Calculated properties

1. Lu-doped anatase TiO$_{2}$ with 2 Lu substituting for Ti and 1 oxygen vacancy per 8 formula units, space group P1, lowest-energy configuration sampled, fully relaxed at zero pressure, a ≤ b in the parent anatase frame, single domain, strain held fixed, 0 K: r2SCAN+rVV10 with PBEsol's Born charges and ε∞ (remark: this method missed its lab check; the anatase cell is probably only metastable; the anatase cell is partly reconstructed) differential permittivity along b averaged over fields from −1 to +1 MV/cm 22.5, induced polarisation along the b axis at 1 MV/cm, in the stiffer sense 1.88 μC/cm2, b-axis energy storage density (ESD) at 1 MV/cm in the stiffer sense 0.95 J/cm³, ΔP$_{b}$ from 0 to 1 MV/cm (E ∥ b, softer sense) 1.92 μC/cm2, b-axis energy storage density (ESD) at 1 MV/cm in the softer sense 0.94 J/cm³
2. perovskite SrTiO$_{3}$ with 2 substitutional In_Ti and 1 V_O in 4 formula units, most stable arrangement identified, unstressed, Cm (No. 8), pseudo-cubic frame a ≤ b ≤ c, mechanically clamped monodomain at 0 K: DFT (LDA) (remark: the same calculation in r2SCAN+rVV10 missed its lab check; omits the quantum motion that keeps real SrTiO3 non-polar) relative permittivity ε$_{r}$ in the a direction from the D–E chord between ±1 MV/cm 30.2, induced polarization along the a axis at E = 1 MV/cm 2.59 μC/cm2, a-axis stored energy density U at 1 MV/cm 1.30 J/cm³